Calculated properties

(0001) surface of ruthenium with every fcc hollow occupied by one hydrogen atom, O atom (bonded to N) of intact adsorbed NO, surface concentration Γ = 0.99 nm⁻²
functional: PBEsol ΔSCF on r2SCAN+rVV10 geometries
remark: not checked against measurements; a bond of the surface opens
core-level O 1s binding-energy shift (relative to O bonded to 2 H in gaseous H2O, after adding the adsorbate-free surface's work function): -4.23 eV

amorphous mixed oxide of indium, gallium and zinc in the atomic proportions 10:1:1, O atom (neighbours In at 2.11 Å (which has 5 O), In at 2.15 Å (5 O), In at 2.18 Å (6 O), In at 2.35 Å (6 O)), melt-quench model no. 4, without defects
functional: LAK ΔSCF on r2SCAN geometries
remark: not checked against measurements; a learned potential made the glass
core-level O 1s binding-energy shift (relative to its element's mean in the defect-free film): -0.40 eV

hydroxylated α-cristobalite SiO<sub>2</sub>(101) (single silanols, 4.9 OH/nm²), O atom (in BCl3HHfO2; bonded to B and Hf; accepting an H bond from O) of the adsorbed product of the step B-O-H* + HfCl4 → B-O-HfCl3* + HCl (earlier: BCl3 binds at O-H and loses Cl as HCl, then H2O replaces the grafted group's Cl with OH, releasing HCl (twice)), surface concentration Γ = 0.61 nm⁻²
functional: HSE06 ΔSCF on r2SCAN+rVV10 geometries
remark: not checked against measurements; the product may have lower forms
core-level O 1s binding-energy shift (relative to O bonded to 2 H in gaseous H2O): -2.70 eV

amorphous mixed oxide of indium, gallium and zinc in the atomic proportions 1:3:2, O atom (of a hydroxyl; neighbours Ga at 2.05 Å (which has 5 O), Zn at 2.09 Å (4 O), Zn at 2.30 Å (5 O); H at 0.971 Å; 0.97 Å from the defect) at interstitial H (charge -1; as a hydroxyl; nearest metals Zn at 2.4 Å, Zn at 2.5 Å, Ga at 2.5 Å, Zn at 2.8 Å and In at 3.1 Å)
functional: HSE06 ΔSCF on r2SCAN geometries
remark: a learned potential made the glass; metals trap two of the electrons, and in HSE06 such forms are almost never as stable as charge +1; includes a lasting rearrangement of the glass; without the cell's charged background, about 0.2 eV higher per unit of positive charge
core-level O 1s binding-energy shift (relative to its element's mean in the defect-free film): 1.02 eV